At the r²SCAN+rVV10 level, the reaction Zn(CH3COO)* + F* + CH3COOH(g) → Zn(CH3COO)2* + HF(g) at a top Zn atom (originally bonded to 5 F) on (110)-oriented ZnF₂ surface (1.65 nm² cell) (remark: not checked against measurements; a state may be metastable) shows an energy change on ligand uptake of -0.32 eV.
According to RPBE//r²SCAN+rVV10, the reaction In(OCH3)* + F* + CH3OH(g) → In(OCH3)2* + HF(g) at a top In atom (originally bonded to 3 O and 3 F) on In₂O₃(111) (bixbyite, Ia-3, fluorinated surface, 3.4 F/nm²) (1.78 nm² cell) (remark: not checked against measurements) has an energy change on ligand uptake of 0.40 eV.
At the ωB97M-V//r²SCAN+rVV10 level, the reaction Ca* + F* + SiI4(g) → CaI* + SiFI3(g) at a top Ca atom (originally bonded to 7 F) on (111)-oriented CaF₂ surface (1.52 nm² cell) (remark: not checked against measurements) shows an energy change on ligand uptake of -0.80 eV.
At the HSE06-D3(BJ)//r²SCAN+rVV10 level, the reaction Cu* + Cl* + CF3COOH(g) → Cu(CF3COO)* + HCl(g) at a top Cu atom (originally bonded to 4 Cl) on CuCl2(001) (1.67 nm² cell) (remark: not checked against measurements; a lower magnetic state may exist) shows an energy change on ligand uptake of 0.78 eV.
At the rev-vdW-DF2//r²SCAN+rVV10 level, the reaction Zr(hfac)3* + F* + Hhfac(g) → Zr(hfac)4* + HF(g) at a top Zr atom (originally bonded to 6 F) on ZrF₄ in amorphous form (1.39 nm² cell) (remark: not checked against measurements; a state may be metastable; crowded by its periodic images; one site of one small amorphous model) shows an energy change on ligand uptake of 0.72 eV.
At the ωB97M-V//r²SCAN+rVV10 level, the reaction Hf* + F* + SiH4(g) → HfH* + SiH3F(g) at a top Hf atom (originally bonded to 6 F) on HfF4(-111) (1.78 nm² cell) (remark: not checked against measurements) shows an energy change on ligand uptake of 0.93 eV.
At the HSE06-D3(BJ)//r²SCAN+rVV10 level, the reaction Ni(acnac)* + Cl* + Hacnac(g) → Ni(acnac)2* + HCl(g) (acnac = 4-iminopent-2-en-2-olate) at a top Ni atom (originally bonded to 5 Cl) on NiCl2(10-14) (1.44 nm² cell) (remark: not checked against measurements) shows an energy change on ligand uptake of 0.25 eV.
At the r²SCAN+rVV10 level, the reaction Mn(OiPr)* + Cl* + iPrOH(g) → Mn(OiPr)2* + HCl(g) at a top Mn atom (originally bonded to 5 Cl) on MnCl2(10-14) (1.58 nm² cell) (remark: not checked against measurements) shows an energy change on ligand uptake of 0.51 eV.
According to HSE06-D3(BJ)//r²SCAN+rVV10, the reaction Zr(CH3COO)* + F* + CH3COOH(g) → Zr(CH3COO)2* + HF(g) at a top Zr atom (originally bonded to 6 F) on β-ZrF4(100) (1.54 nm² cell) (remark: not checked against measurements) has an energy change on ligand uptake of -0.39 eV.
According to RPBE//r²SCAN+rVV10, the reaction TiH* + F* + SiH4(g) → TiH2* + SiH3F(g) at a top Ti atom (originally bonded to 4 O and 2 F) on fluorinated anatase TiO2(101), with 10.3 F per nm² (1.16 nm² cell) (remark: not checked against measurements; a state may be metastable) has an energy change on ligand uptake of 0.54 eV.
According to HSE06-D3(BJ)//r²SCAN+rVV10, the reaction Zr* + NMe3(g) → Zr(NMe3)* at a top Zr atom (originally bonded to 6 F; already out on the surface, 6.4 Å from its lattice site) on fluorinated (1̄11) surface of monoclinic ZrO₂ with 18.0 F atoms per nm² (in a rebuilt form of the surface, 1.33 nm² cell) (remark: not checked against measurements; the surface has many rebuilt forms, and lower ones may exist; the surface is metastable, as it has a lower form) has an energy change on ligand uptake of -1.75 eV.
At the HSE06-D3(BJ)//r²SCAN+rVV10 level, the reaction Cd* + F* + CH3OH(g) → Cd(OCH3)* + HF(g) at a top Cd atom (originally bonded to 7 F) on CdF2(111) (1.50 nm² cell) (remark: not checked against measurements; a state may be metastable) shows an energy change on ligand uptake of 0.24 eV.